Crystal  Symmetry  Case  Theory  Remark  E_vac − E_CBM [eV]
(010) LuSeO₃Cl surface  Pnma, #62  10.2 Å thick  HISS  -  2.23
CoTeMoO6  P21212  sheet, 1 layer  r²SCAN  not the ground state  4.82